When the reaction Ta-N + CH3OH → Ta-OCH3 + H-N of one molecule with one Ta-N bond in amorphous Ta3N5 network (after reaction at one 1.98 Å bond chosen for a low-lying TS, a site with 5 N neighbors on the attacked Ta and 3 Ta on the leaving N, at 95° and 159° to the bond) is calculated with r2SCAN+rVV10 (remark: a learned potential made the glass; the attacked bond doesn't fully break), the Ta(attacked)–N(leaving) distance is 2.17 Å, the distance of the molecule's oxygen atom from the attacked tantalum atom is 2.06 Å, the distance between the O of the molecule and the transferred H is 3.62 Å and the distance between the leaving N and the transferred H is 1.04 Å.